Simulation summary

Q: What does r2SCAN+rVV10 give for monoclinic ordered Hf2NiAs0.25P0.75 in Cm (remark: doubtful: it includes the strain energy of another functional's geometry)?
A: The ΔE_f is -1.01 eV atom⁻¹.

Task: estimate the DFT (PBEsol) result for Cs2AgAuCl6 in I4/mmm.
Answer: ΔE_f -1.15 eV atom⁻¹

Q: What does N12 give for Al5PSb4 in R3m (remark: doubtful: it includes the strain energy of another functional's geometry)?
A: The ΔE_f is -0.05 eV atom⁻¹.

Q: What does hybrid DFT (HSE06) give for triclinic ordered Ga2Te2.5Se0.5 in P1?
A: The ΔE_f is -0.47 eV atom⁻¹.